Simulation summary

[DFT-PBEsol] SnS [Fm-3m], in the ZnS lattice: mean nearest-neighbour distance = 2.509 Å, average distance from the Sn site to its 6 nearest neighbors = 2.509 Å
[DFT-PBEsol] FePt2Ni [P4/mmm], (001)-plane biaxial strain: +1%: cell volume per atom = 13.3 Å^3/atom
[r2SCAN+rVV10] CaB2TiO6 [R-3c]: theoretical band gap = 3.66 eV
[DFT (r2SCAN)] Ti6ZnGa [Pm-3]: electron-phonon interaction constant lambda = 0.184, electron mean free path λ (300 K) = 6.824 nm